DFT results

When the (0 0 1) face of MgIn2SnAs4 (magnesium indium tin arsenide) (space group #121) (top layer half a layer of In, then 2 As) is calculated with r²SCAN+rVV10, the scalar surface stress ½ Tr f (positive if tensile) is 0.3 N/m.
When the (101) surface of HfCuSiAs (space group P4/nmm) (ending in As over CuSi) is calculated with DFT-r2SCAN, the scalar surface stress ½ Tr f (positive if tensile) is 1.7 N/m.